DFT results

Within RPBE//r²SCAN+rVV10, the reaction O-Mg(C5H5)* + H2O → O-Mg(OH)* + CpH (co-reactant's ligand exchange; following O-H* + MgCp2 → O-Mg(C5H5)* + CpH; the grafted Mg is bonded to one O and one OH of the surface) on SiO$_{2}$(101) surface (α-cristobalite) bearing 4.9 OH/nm² as single silanols (1.63 nm² surface cell) (remark: not checked against measurements) is found to have an adsorption energy before reaction (negative if bound) of -0.48 eV, an energy of the separated products relative to the separated reactants of -0.24 eV, a reaction energy from separated reactants to adsorbed products, before desorption of -0.47 eV and a ΔE$_{des}$ of the gaseous product of 0.22 eV.